Computed values

Formula, Method, Spacing [Å]
platinum (001)–Hf-terminated strontium hafnate (010) (orthorhombic perovskite type) interface, r2SCAN+rVV10, 2.13